## Cl-terminated Ge(111), reaction BH3(g) + Cl* → BH2* + HCl(g) (exchange with a surface group; the two bonds swap partners) at a surface Ge atom, 1.25 nm² surface cell
RPBE//r2SCAN+rVV10 results
remark: not checked against measurements
adsorption energy prior to reaction, negative for binding: 0.49 eV
energy of reaction between isolated reactants and isolated products: 0.22 eV
reaction energy ΔE, separated reactants → adsorbed products (before desorption): 0.25 eV
E_des of the gaseous product: -0.03 eV